DFT results

Compound	Symmetry	Case	Theory	Remark	Principal component of A(¹⁷⁷Hf) with the smallest absolute value [MHz]	Intermediate-magnitude principal value of the ¹⁷⁷Hf hyperfine tensor [MHz]	¹⁷⁷Hf HFC principal value Aii (greatest in magnitude) [MHz]
monoclinic HfO2	P21/c	F on O's site next to Sc on Hf's site, charge +1, spin 1/2, on the O site with 3 Hf at a mean 2.08 Å, about C1 symmetry, nucleus: Hf with 7 O at 2.04 to 2.23 Å, 2.23 Å from the atom with the most spin	HSE06 hybrid DFT	the isotropic part lacks core polarization	-13.4	-14.3	-15.8